- Sc4AgIn2Ga (10-10) (R-3m, #166), 5.6 Å thick: DFT-HSE06 work function φ 3.7 eV
- FeCoNi3 (1 1 0) (I4mm, #107), 5.2 Å thick: DFT (LDA) work function φ 4.8 eV